Simulation summary

AuAs2 in Pa-3 / HSE / bandgap calculated with spin–orbit coupling (SOC): 0.00 eV
La2MgCoO6 in R-3 / HSE / size of the largest magnetic moment inside any cobalt atomic sphere: 0.98 μ_B
Rb3LiPa2Te6 in C2/m / r2SCAN+rVV10 / electron occupation of the 4p subshell per rubidium atom: 6.0 / occupied Rb 4p band center relative to the valence band maximum: -11.83 eV / electron occupation of the 6d subshell per protactinium atom: 2.5 / electron occupation of the 5f subshell per protactinium atom: 1.8 / occupied Pa 5f band center relative to the valence band maximum: -0.67 eV / electron occupation of the 5s subshell per tellurium atom: 1.7
LaYIn2 in Fm-3m / r²SCAN / electron occupation of the 5s subshell per indium atom: 1.2 / occupied In 5s band centre relative to E_F: -5.58 eV / electron occupation of the 5p subshell per indium atom: 2.1 / occupied In 5p band centre relative to E_F: -1.80 eV
LaYCuGa in F-43m / r²SCAN / shear elastic modulus: 26.7 GPa / elastic modulus (E): 70.1 GPa / Poisson coefficient: 0.31 / ρ: 6.23 g/cm3 / bulk modulus B: 63.0 GPa / elastic anisotropy index Aᵁ: 0.01
Li2SrPuO6 in R-3 / r2SCAN+SOC / hole-band spin splitting: 0.00 meV / valence-band spin-splitting constant: 0.00 eV Å / conduction-band spin splitting: 0.00 meV / spin-splitting coefficient α for conduction electrons: 0.00 eV Å
Nb3GeN in Cmcm / r²SCAN / mean atomic volume: 14.5 Å3/atom
TlVO2(TeO3) in Pna21 / r²SCAN / calculated energy gap: 2.65 eV